We ran r2SCAN meta-GGA on the Ni-Au-In compound NiAu5In4 (space group C2/m, #12) and found that its cell volume per atom is 20.4 Å³ per atom.
We ran r2SCAN meta-GGA on Ir2PtB2 (space group I4/mmm) and found that its cell volume per atom is 11.6 Å³ per atom.
We ran r2SCAN meta-GGA on YScAs (yttrium scandium arsenide) (space group I4/mmm, #139) and found that its cell volume per atom is 22.4 Å³ per atom.
When FrCuF4 (francium copper fluoride) (space group P4/mbm, #127) is calculated with r2SCAN meta-GGA, the cell volume per atom is 17.4 Å³ per atom.